{"compound": "CoSn", "space_group": "P6/mmm", "system": "CoSn-type structure, in shear on (0001) along [-12-10], other stresses relaxed", "method": "r2SCAN meta-GGA", "remark": "run without spin, though a magnetic state lies lower at the highest stress", "shortest interatomic distance d(Co–Sn) at the highest stress for pairs that were neighbours before straining [Å]": 2.44, "longest Co-Sn distance at maximum stress among pairs that are neighbours in the undeformed lattice [Å]": 3.00, "d_min(Sn–Sn) at peak stress (neighbor pairs of the unstrained lattice) [Å]": 2.94, "length of the longest original Sn–Sn bond at the stress maximum [Å]": 3.04, "d_min(Co–Co) at peak stress (neighbor pairs of the unstrained lattice) [Å]": 2.57, "length of the longest original Co–Co bond at the stress maximum [Å]": 2.62}